{"compound": "the product complex of the gas-phase abstraction MoH2(EtCp)2 + OH → MoH(EtCp)2 + H2O", "system": "doublet", "method": "ωB97X-D3(BJ)", "r(Mo–H) of the scissile bond [angstrom]": 2.71, "Mayer bond order of the reaction's scissile Mo–H bond": 0.04, "r_O–H (bond formed during the reaction) [angstrom]": 0.98, "Mayer bond order (MBO) of the O–H bond created during the reaction": 0.96}